Computed values

TaCu, (101)-oriented film, roughly 10 Å in thickness, a {221} face of the cubic parent, outermost copper substituted with aluminum; HSE; density of states within about 0.2 eV of the Fermi level 0.627 states/eV per atom
triclinic HgCd₂SSe₂ (P1); r²SCAN; bulk modulus 54 GPa
rhombohedral InGa₃Al₃As₇ (R3m), neutral antisite Al on the As sublattice (site 3 of 7), 42-atom host supercell; GGA-PBEsol (remark: doubtful: it relaxed to a cell whose proportions differ from the given one's by over 8%); net spin moment of the cell 1 μB; largest spin moment on one atom 0.127 μB
tetragonal Ni₈P (I4/mmm); PET-OMat-S (machine-learned potential); bulk modulus 204 GPa
orthorhombic Hf₃TiRu₂ (Amm2); GGA-PBEsol; volume 17.1 Å³/atom
tetragonal CuPN₂ (I4̄2d), vanadium-on-P substitution, substituted fraction x = 1/10; HSE; calculated widest gap near the Fermi level 2.182 eV; calculated gap between filled and empty levels 2.182 eV
tetragonal Ba₅AgZn₄ (110) surface (P4/mmm), 8.5 Å slab; HSE; work function 2.46 eV
hexagonal SrIrZn₂ (P6₃/mmc); GGA-PBEsol; bulk modulus 70 GPa
orthorhombic NbWB (001) surface (Cmcm), 7.9 Å slab; r²SCAN; density of states within about 0.2 eV of the Fermi level 0.592 states/eV per atom
Hf2PtSe3Te3 (Cm); HSE06+D3; mean spacing of the layers 6.434 Å
La2FeCoO6 (R-3), (11-20) surface, 8.2 Å film; r²SCAN; largest spin moment on one atom 3.810 μB
monoclinic ZrMoO₅ (C2/c); r2SCAN+D3(BJ); electron effective mass 1.21 m_e
Zr₃Au₂Zn₄, (001)-oriented film, t_film ≈ 14 Å, surface ∥ parent {10-11}_hex, Mg replacing the outermost Zn; HSE; density of states within about 0.2 eV of the Fermi level 0.465 states/eV per atom
tetragonal AgPd₁₁Cu₄B₂ (P4/mmm), intermediate defect pair; r2SCAN+rVV10 (remark: doubtful); interaction energy of the pair (negative for attraction) 0.172 eV
Cu2GeO3 (Cc), (010) surface, 5.3 Å film; HISS (remark: doubtful: it includes the strain energy of another functional's geometry); surface energy 0.95 J/m2
orthorhombic NaSrTa₂O₆ (Cmmm); r²SCAN; lattice constant a 7.924 Å; lattice constant b 7.938 Å; lattice constant c 4.007 Å